Ca3Mo2O7 in Cc; r2SCAN+U; calculated bandgap 1.48 eV
beta-Na2ThF6, gap: HSE06, wavelength: 150, thickness: 500; r2SCAN with independent particles and HSE06's gap; spread in the absorption edge across light polarizations 0.02 eV; optical absorption coefficient α at 150 nm 0.00 per μm; maximum theoretical power conversion efficiency (PCE) of a solar absorber layer 500 nm thick 0.0 %; high-frequency dielectric constant ε∞ in the independent-particle approximation 2.23; νd 94.4
Cd4ZnTe5 in R3m, (11-20) surface; r2SCAN+rVV10; specific surface energy 0.36 J/m2
BiRu2O6 (0001) surface in P-31m; r²SCAN; valence band maximum below the vacuum level 4.26 eV